DFT results

K4Zn3CdO6 [P1]; GGA-PBEsol; volume 15.6 Å³ per atom
FeCoB [Ima2]; PET-OMat-S (machine-learned potential); volume 8.9 Å³ per atom
Sc2InAl3N6 [P31m]; GGA-PBEsol; volume 12.5 Å³ per atom
FeNiB2 [Pmc21]; MACE-MPA-0 (machine-learned potential); volume 7.9 Å³ per atom